First-principles data

RPBE gives the asymmetric 52.2° grain boundary (3 -4 0)/(2 -11 10) (Σ75) in CsCl-type RhAl (remark: not checked against measurements) a γ_GB of 1.45 J/m^2.

ωB97M-V/SMD//B3LYP-D4 predicts that Si–N scission by OH⁻(aq) in SiH(NH2)2-NHSiH3 (H-rich nitride/polysilazane cluster model) (1 M etchant, 3 more waters treated explicitly, associative channel, distinct from the lowest-lying path found) (remark: this method missed its lab check; ωB97M-V's Si-N barriers are far below those from measured etch rates) has an effective activation Gibbs energy at 25 °C (maximum rise above the lowest preceding minimum, reactants included) of 57.5 kJ/mol.

rev-vdW-DF2//r²SCAN+rVV10 gives the etch step HF(g) → F (on 1 Ga) + H (on 1 O) (HF splitting its H-F bond, starting over Ga and O) on amorphous InGaZnO4 surface with an OH density of 6.9 nm⁻² (1.16 nm² supercell) (remark: not checked against measurements; one patch of a glass that a learned potential made; the surface is metastable, as it has a lower form) an energy barrier from the adsorbed state of 0.34 eV, an apparent activation barrier relative to the separated reactants of -0.43 eV and a barrier height for the reverse reaction of 0.33 eV.

B2GP-PLYP-D3(BJ)//ωB97X-D3(BJ) predicts that the gas-phase EI fragmentation Co(NO) + e⁻ → [NO]⁺ + Co + 2e⁻ (remark: not checked against measurements; the double hybrid and the other functionals disagree; a ground state's spin is unsure; lacks the spin-orbit correction) has a 0 K thermochemical threshold energy of 9.83 eV.